formula & space group & system & functional & result & lab value \\
\hline
SrCu2GeSe2S2 & P3121 & - & HSE & calculated bandgap energy 2.02 eV & - \\
Sc3In(AsO4)4 & P-4m2, tetragonal & neutral oxygen vacancy & r²SCAN & total magnetic moment difference (cell with one vacancy minus perfect cell) 0.00 Bohr magnetons & - \\
Pb2NiF6 & P42/ncm, tetragonal & - & r²SCAN+U & calculated bandgap energy 4.42 eV & - \\
Al2TiO5 & Pbam, orthorhombic & - & r²SCAN & formation enthalpy -3.23 eV/atom & Al2TiO5 (Cmcm): formation enthalpy -2625.5 kJ/mol (298 K) \\
LiScPt2(221) & Fm-3m, cubic & - & r²SCAN & work function 3.99 eV & - \\
Lu2CuAl3 & R-3m, rhombohedral & - & r²SCAN & formation enthalpy -0.50 eV/atom & - \\
MnFeB(131) & Fmmm, orthorhombic & - & RPBE & non-dissociative N2 adsorption energy with the RPBE functional -0.80 eV & - \\
La6CrO12 & R-3 & - & r²SCAN & total magnetic moment per atom 0.00 μB/atom & - \\
CsMg4P3 & P4/mmm, tetragonal & - & r²SCAN & bulk modulus B 33 GPa & - \\
La4Ge2N & I4/mmm, tetragonal & - & r²SCAN & shear modulus 33 GPa; elastic modulus (E) 86 GPa & - \\
NaLiBe3O4 & P-1, triclinic & - & r²SCAN & formation enthalpy -2.58 eV/atom & - \\
NaNiAsO4(0001) & R-3, rhombohedral & - & r²SCAN+U+rVV10 & E_surf 0.42 J/m² & - \\
MnFe5Si4 & R-3m & (10-17) surface & r²SCAN & E_surf 2.19 J/m² & - \\
Li4Sr3Si2N6 & C2/m, monoclinic & - & r²SCAN & average volume per atom 12.7 Å³ per atom & - \\
K3SbO & P3m1, trigonal & - & r²SCAN+rVV10 & total magnetic moment per atom 0.00 μB/atom & - \\
Zn7In5N8 & P3m1, trigonal & face: (1 1 0) & r²SCAN, with faces that a learned potential relaxed and DFT didn't & nanoparticle formation energy ΔE_f at a size of 5 nm, using slab models relaxed only with a machine-learned interatomic potential 0.099 eV/atom & - \\
Zr3WC4 & Cmmm & - & r²SCAN & D_calc 8.60 g/cm³; decomposition energy (negative if stable) 59 meV/atom; E_coh per atom 7.67 eV/atom; N(E_F) 0.31 per eV per atom & - \\
Sr2NCl & R-3m, rhombohedral & - & r²SCAN & shear modulus 33 GPa; elastic modulus (E) 82 GPa & - \\
OsC2O2I2 & P-1, triclinic & - & r²SCAN+rVV10 & formation enthalpy -0.60 eV/atom & - \\
Rh & Amm2, orthorhombic & - & r²SCAN & formation enthalpy 0.21 eV/atom & - \\
CoP & P21/c & - & r²SCAN & decomposition energy (negative if stable) 57 meV/atom; N(E_F) 0.34 per eV per atom & - \\
CoOs3Si4 & Im-3m & (100) surface & r²SCAN & work function 4.59 eV & - \\
ZrPt5Al & P4/mmm, tetragonal & - & r²SCAN & shear modulus 93 GPa; elastic modulus (E) 243 GPa & - \\
CsInAs & Immm, orthorhombic & - & r²SCAN+rVV10 & formation enthalpy -0.48 eV/atom & - \\